Calculated properties

Calculations on SrCa$_{2}$F$_{6}$ (space group I4/mmm, No. 139) with r2SCAN+rVV10 yield a density of 3.68 g/cm³, an energy above competing phases of 14 meV/atom and a cohesive energy of 5.57 eV/atom.
With r2SCAN+rVV10, we obtain for Zr$_{2}$Ge (space group I4/mcm, No. 140) a net moment of 0.0 μB per atom.
With r2SCAN+rVV10, we obtain for Li$_{2}$MgSiSe$_{4}$ (space group Pmn2$_{1}$, No. 31) a volume of 23 Å³ per atom.
With DFT (r2SCAN), we obtain for the (11$\bar{2}$2) surface plane of Ti$_{5}$Sb$_{3}$ (space group P6$_{3}$/mcm, No. 193) a surface energy of 1.1 J/m².